DFT results

compound & symmetry & method & remark & enthalpy of mixing ΔH$_{mix}$ from the R-3 end members BaB$_{2}$TiO$_{6}$ and BaAl$_{2}$TiO$_{6}$ [meV/atom] \\
\hline
BaAlBTiO6 & R3 & r²SCAN & doubtful: it includes the strain energy of another functional's geometry & 78.39 \\